{"compound": "single Ta atom adsorbed at a close-packed step of V(110)", "method": "r2SCAN+rVV10", "remark": "this method missed its lab check on barriers; the adatom is metastable, as it's lower once it enters or rearranges the surface", "step-descent barrier by hopping, from the upper step edge [eV]": 2.054, "exchange barrier for interlayer transport down the step, measured from the upper-edge site [eV]": 0.236}
{"compound": "isolated Al adatom at an Co-alloyed B-type step edge on Al(111) (Co in alternate edge sites)", "method": "PBEsol", "remark": "the same calculation in r2SCAN+rVV10 missed its lab check on barriers; the adatom is metastable, as it's lower once it enters or rearranges the surface; the clean slab's structure differs between functionals; the added element's arrangement is assumed", "step-descent barrier by hopping, from the upper step edge [eV]": 0.029, "exchange barrier for interlayer transport down the step, measured from the upper-edge site [eV]": 0.049}